Simulation summary

PBEsol on HSE06 geometries gives substitutional Se (Se_Si) in silicon (charge +1, spin 1/2, about Td symmetry, nucleus: Si with 3 Si at 2.34 Å and 1 Se at 2.53 Å, with the most spin, mean of 4 alike) (remark: the isotropic part lacks core polarization) an isotropic ²⁹Si hyperfine coupling a of -16.1 MHz and an axial ²⁹Si hyperfine coupling b (A∥ = a + 2b) of -10.5 MHz.

PBEsol on HSE06 geometries predicts that the H-vacancy pair (H_i–V_C) in 3C-silicon carbide in F-43m, no. 216 (3C polytype, charge 0, spin 1/2, about C2v symmetry, nucleus: Si with 4 C at 1.89 Å, 3.01 Å from the atom with the most spin, mean of 2 alike) (remark: another electronic state than HSE06's; the isotropic part lacks core polarization) has an isotropic ²⁹Si hyperfine coupling a of -0.59 MHz and an axial ²⁹Si hyperfine coupling b (A∥ = a + 2b) of -0.61 MHz.

r2SCAN on HSE06 geometries predicts that a Cr-on-Si substitution (Cr_Si) in beta-silicon nitride (charge -2, spin 2, about Cs symmetry, nucleus: Si with 4 N at 1.64 to 1.76 Å, 2.93 Å from the atom with the most spin, mean of 2 alike) (remark: the isotropic part lacks core polarization) has an isotropic ²⁹Si hyperfine coupling a of -7.71 MHz and an axial ²⁹Si hyperfine coupling b (A∥ = a + 2b) of -0.49 MHz.

r2SCAN on HSE06 geometries predicts that the O-C pair (O_i–C_Si) in quartz (silica) in P3_221, no. 154 (charge -1, spin 1/2, about C1 symmetry, nucleus: Si with 4 O at 1.58 to 1.63 Å, 3.59 Å from the atom with the most spin) (remark: this charge is never the stable one; the isotropic part lacks core polarization) has an isotropic ²⁹Si hyperfine coupling a of 1.54 MHz and an axial ²⁹Si hyperfine coupling b (A∥ = a + 2b) of 0.34 MHz.